Simulation summary

Ag2Si4Y3 [C2/m], neutral vacancy on the Y sublattice (V_Y) (site 1 of 2), 27-site supercell by r2SCAN+SOC => DOS within ~0.4 eV of EF 0.345 states/eV per atom